crystal & symmetry & system & theory & remark & result \\
\hline
Mg diffusion in bulk hcp Ru & - & - & PBEsol & the same calculation in r2SCAN missed its lab check & activation energy including any defect formation 5.16 eV \\
4H-carborundum & P6$_{3}$mc & Pd$_\text{Si}$ defect, 4H polytype, charge -2, spin 1, on the hexagonal site of Si, about C3v symmetry, nucleus: Si with 4 C at 1.80 to 1.90 Å, 3.08 Å from the atom with the most spin, mean of 3 alike & PBEsol on HSE06 geometries & the ground state is unsure; the isotropic part lacks core polarization & isotropic ²⁹Si hyperfine coupling a -7.99 MHz; axial ²⁹Si hyperfine coupling b (A∥ = a + 2b) -0.51 MHz \\